* Pd3CuAl (space group Cmcm), (151) surface, slab: large: BEEF-vdW, on RPBE's structures BEEF-vdW hydrogen adsorption energy E_ads -0.23 eV, BEEF-vdW sulfur adsorption energy E_ads -1.28 eV, hydrogen adsorption energy minus sulfur adsorption energy with the BEEF-vdW functional 1.04 eV
* NbSi (space group Pnma), (210) surface, slab: large: BEEF-vdW, on RPBE's structures BEEF-vdW hydrogen adsorption energy E_ads 0.16 eV, BEEF-vdW nitrogen adsorption energy E_ads -0.54 eV, hydrogen adsorption energy minus nitrogen adsorption energy with the BEEF-vdW functional 0.70 eV
* hexagonal Ru6Ta7B8 (space group P6/m, no. 175), (12-31) surface: BEEF-vdW, on RPBE's structures BEEF-vdW hydrogen adsorption energy E_ads -0.84 eV
* hexagonal BeZrB (space group P-6m2, no. 187), (10-11) surface: BEEF-vdW, on RPBE's structures BEEF-vdW hydrogen adsorption energy E_ads -1.25 eV, adsorption energy ΔE_ads of OH calculated with the BEEF-vdW functional -2.46 eV, difference in adsorption energies (H minus OH) at the BEEF-vdW level 1.21 eV
* Pt2GaSi2 (space group P63/mmc), (10-10) surface: BEEF-vdW, on RPBE's structures BEEF-vdW hydrogen adsorption energy E_ads -0.39 eV, adsorption energy ΔE_ads of CO calculated with the BEEF-vdW functional -0.47 eV, difference in adsorption energies (H minus CO) at the BEEF-vdW level 0.09 eV
* Ti2InN (space group P63/mmc), (10-10) surface: BEEF-vdW, on RPBE's structures BEEF-vdW hydrogen adsorption energy E_ads -0.42 eV
* tetragonal Pd5Dy2Li (space group I4/mmm, no. 139), (101) surface: BEEF-vdW, on RPBE's structures BEEF-vdW hydrogen adsorption energy E_ads -0.59 eV
* CsPd4Bi12 (space group Im-3), (100) surface: BEEF-vdW, on RPBE's structures BEEF-vdW hydrogen adsorption energy E_ads 0.28 eV, adsorption energy ΔE_ads of CO calculated with the BEEF-vdW functional -0.47 eV, difference in adsorption energies (H minus CO) at the BEEF-vdW level 0.75 eV